Simulation summary

Formula  System  Functional  Remark  Result
polar o-phase (Pca21) ZrO₂ containing uncompensated O vacancies at a site concentration of 1.56%  monodomain (111) film under -2% biaxial epitaxial strain, Zr₃₂O₆₃ cell, long axis along 1, polarization (relative to fluorite) along 3  DFT (r2SCAN)  not checked against measurements  piezoelectric strain coefficient d33,f of a clamped thin film, normal to the film plane -3.62 pm/V
polar Pca2₁ phase of HfO₂ with 6.25 cat.% Al and compensating vacancies on 1.56% of O sites  (001) film, -3% biaxial strain, Hf₃₀Al₂O₆₃ SQS cell, single domain, axis 1 = long axis, axis 3 ∥ P (fluorite reference)  DFT-PBEsol  not checked against measurements  piezoelectric strain coefficient d33,f of a clamped thin film, normal to the film plane 0.11 pm/V
polar Pca2₁ phase of Hf₀.₅Zr₀.₅O₂ with 6.25 cat.% Y and compensating vacancies on 1.56% of O sites  (111) film, +1% biaxial strain, Hf₁₅Zr₁₅Y₂O₆₃ SQS cell, single domain, axis 1 = long axis, axis 3 ∥ P (fluorite reference)  DFT (r2SCAN)  not checked against measurements  piezoelectric strain coefficient d33,f of a clamped thin film, normal to the film plane -1.30 pm/V
Ga,Nb-codoped polar orthorhombic HfO₂ (Pca2₁) with 12.5% Ga and 12.5% Nb on the cation sites  zero stress, single Hf₂₄Ga₄Nb₄O₆₄ SQS, single domain, axis 1 ∥ long axis, axis 3 ∥ P (fluorite reference)  r2SCAN+rVV10  not checked against measurements; functionals disagree widely  d33,f piezo coefficient of a clamped thin film (c-axis direction) -4.87 pm/V